DFT results

crystal  symmetry  system  functional  QP energy gap E_g from HSE06-based G0W0 [eV]  smallest direct QP gap between same-spin bands from one-shot GW on HSE06 [eV]  spin splitting of the conduction band edge (HSE06+G0W0) [eV]  VBM spin splitting (G0W0, HSE06 starting point) [eV]
CdMn2O3  Imm2  start: HSE06  G0W0@HSE06  1.57  1.57  0.00  0.00
ZnMn4O5  #82  start: HSE06  G0W0@HSE06  2.44  2.50  0.00  0.00